DFT results

crystal, space group, case, functional, remark, isotropic ⁸⁹Y hyperfine coupling a [MHz], axial ⁸⁹Y hyperfine coupling b (A∥ = a + 2b) [MHz]
cubic Y2O3, "Ia-3, No. 206", "iron at the yttrium position (Fe_Y), charge 0, spin 5/2, on the Y site with 6 O at a mean 2.28 Å, about S6 symmetry, nucleus: Y with 6 O at 2.24 to 2.34 Å, 3.97 Å from the atom with the most spin, mean of 6 alike", PBEsol on HSE06 geometries, hardly checked against measurements for such a metal; the isotropic part lacks core polarization, -0.74, -0.14